Simulation summary

1. cubic GaN: DD-r²SCANH computed band gap 3.33 eV [measured: band gap = 3.3 eV (zincblende, 0 K)]
2. cubic ScPtNiSn (space group F-43m, no. 216): DFT-PBEsol computed band gap 0.00 eV
3. rhombohedral Mg3BeS2Se2 (space group R3m, no. 160): DFT (r2SCAN) computed band gap 3.22 eV
4. monoclinic Cd2Ge2AsP2Sb (space group C2, no. 5), cell parameters taken from Cd2Sn2AsP2Sb: DFT-PBEsol computed band gap 0.00 eV
5. trigonal InGa3P3Sb (space group P3m1, no. 156), P = 2 GPa: PBE0 computed band gap 0.99 eV
6. hexagonal RbNbS2 (space group P-6m2, no. 187), cell parameters taken from KNbS2: GW (G0W0@HSE06) computed band gap 1.27 eV
7. monoclinic Mg2CdHgSe4 (space group Pm, no. 6), +1.5% (100) biaxial strain, out-of-plane dimension fixed: DD-RSH-CAM computed band gap 2.27 eV
8. Sc3NiZn2 (space group P4/mmm): optB88-vdW computed band gap 0.00 eV